Computed values

Formula; Symmetry; System; Functional; Remark; Result
NaMgHBr₂; Pmmm; -; PBEsol; -; hole effective mass (harmonic mean over directions) 1.129 m0
Mg2ZnO3; P3m1; -1.6% biaxial strain in the (0001) plane; PBEsol; -; "hole effective mass (harmonic mean over directions) 0.984 m0; strain energy per atom 3.920 meV per atom; half-trace of the in-plane stress tensor (compression negative) -3.262 GPa"
HfZrSiGeO8; I-4m2; +3.6% biaxial strain in the (001) plane; PBE; doubtful; hole effective mass (harmonic mean over directions) 2.516 m0
Ba₂TiSnO₆; P4/mmm; -; PBE; doubtful; hole effective mass (harmonic mean over directions) 1.277 m0
Y₂AlN₃; Immm; -; optB88-vdW; -; hole effective mass (harmonic mean over directions) 0.438 m0
Zn₃SeTe₂; P6₃mc; -; PBE; -; "hole effective mass (harmonic mean over directions) 0.198 m0; Hill shear modulus 23.00 GPa; modulus of elasticity (Hill average) 59.29 GPa; elastic constant C11 79.24 GPa; elastic constant C12 33.75 GPa"
ordered AgTa₀.₅Nb₀.₅O₃; R3̄; -; LDA; -; hole effective mass (harmonic mean over directions) 1.579 m0
ordered InGa₀.₅Al₀.₅O₃; P6̄m2; -; TPSS; -; hole effective mass (harmonic mean over directions) 1.849 m0
ordered Cr₂S₁.₅Se₁.₅; R3; -0.8% axial strain in the [0001] direction; r2SCAN; -; "hole effective mass (harmonic mean over directions) 0.688 m0; largest on-site spin moment 2.981 Bohr magnetons; strain energy per atom 0.320 meV per atom; axial stress under uniaxial loading (tensile positive) -0.681 GPa"
Ag6GeWS8; Pm; -; PBEsol; doubtful; hole effective mass (harmonic mean over directions) 0.757 m0
YCl3; P63/m; -1.6% uniaxial strain along [0001]; PBEsol; doubtful; hole effective mass (harmonic mean over directions) 1.148 m0
rhombohedral lithium niobate; R3c; -; LDA; doubtful; hole effective mass (harmonic mean over directions) 1.775 m0